Computed values

When the (100) tetragonal Zn5Ag4 surface [I4/mmm, no. 139] (thickness t = 12.4 Å) is calculated with HSE06, the electron work function is 4.04 eV. We ran vdW-DF-C09 on the (110) surface of IrIn3 [Pnma] (5.5 Å film) and found that its electron work function is 4.23 eV. We ran r2SCAN on the (11-20) hexagonal Zn4AuHf surface [P6/mmm, no. 191] (thickness t = 6.4 Å) and found that its electron work function is 4.54 eV. When the (110) cubic ZnPdRhY surface [F-43m, no. 216] (thickness t = 6.8 Å) is calculated with PBEsol, the electron work function is 3.69 eV. When the point defect Ga_Sn in a sheet of SnZrSe4 (x_Ga = 25%) is calculated with MVS, the electron work function is 6.70 eV. When the (11-20) surface of CrMoCN [P3m1] (4.2 Å film) is calculated with r2SCAN+rVV10, the electron work function is 4.32 eV. When the (100) surface of SrZn2InGa [I4mm] (8.8 Å film) is calculated with PBEsol, the electron work function is 3.59 eV. We ran PBEsol on a (010) slab of Al2Sr3Ge2 (film thickness ~7 Å) and found that its electron work function is 3.31 eV.